formula & space group & case & method & remark & result \\
\hline
tetragonal AlB$_{4}$N$_{5}$ & I$\bar{4}$m2 & at p = 10 GPa & r²SCAN & - & volume strain ε$_{V}$ -2.766 % \\
monoclinic K$_{5}$H$_{3}$F$_{2}$ & C2/m & - & HSE & doubtful: it includes the strain energy of another functional's geometry & E$_{form}$ -1.2 eV per atom \\
hexagonal cadmium manganese selenide Cd$_{2}$MnSe$_{3}$ & P6$_{3}$mc & with the lattice vectors of Cd$_{2}$MnS$_{3}$ & r²SCAN & without LO-TO splitting & maximum zone-center phonon frequency (no LO-TO splitting) 274 1/cm \\
tetragonal Cu-Ni-Sn compound Cu$_{5}$NiSn$_{2}$ & I4/mmm & - & GGA-PBEsol & - & calculated energy band gap 0.0 eV \\
tetragonal ZrTiCo$_{2}$Cu$_{2}$In$_{2}$ & P$\bar{4}$m2 & -0.8% biaxial strain parallel to (110) & PET-MAD-S 1.6 (machine-learned potential) & without LO-TO splitting & maximum zone-center phonon frequency (no LO-TO splitting) 235 1/cm \\
rhombohedral strontium lutetium oxide Sr$_{3}$Lu$_{4}$O$_{9}$ & R3 & - & MACE-MPA-0 (machine-learned potential) & - & elastic constant C$_{44}$ 43.34 GPa; maximum zone-centre vibrational frequency of the computational cell 638.3 1/cm; ν$_{VRH}$ 0.293; isotropic aggregate V$_{P}$ 5.110 km/s; v$_{t}$ (polycrystal) 2.763 km/s; θ$_{D}$ from the mean sound velocity 368.4 K \\
Cs2MgPbSeS3 & Cm & - & GGA-PBEsol & - & E$_{form}$ -0.9 eV per atom \\
tetragonal Ir-Co-Al compound IrCo$_{2}$Al$_{3}$ & P4/mmm & - & HSE03 & - & mean density of states in a window of roughly ±0.4 eV centred on E$_{F}$ 0.305 states/eV per atom; spin polarisation of the electronic states near the Fermi level -3.83 %; maximum site-projected spin moment 0.972 μ_B \\